Simulation summary

| formula | method | electron barrier from the first layer into the second [eV] | hole barrier from the first layer into the second [eV] | calculated first layer's gap [eV] | calculated second layer's gap [eV] |
|---|---|---|---|---|---|
| junction between InGaAs (In content 56.25%) and In₀.₂₅Al₀.₇₅As₀.₅₆₂₅Sb₀.₄₃₇₅ (substrate: In₀.₆₂₅Al₀.₃₇₅As(001)) | HSE06 with spin–orbit coupling | 1.04 | -0.0494 | 0.540 | 1.53 |
| junction between SiGe (Ge content 81.25%) and Si (substrate: Si₀.₈₇₅Ge₀.₁₂₅(110)) | HSE06 with spin–orbit coupling | -0.227 | 0.818 | 0.497 | 1.09 |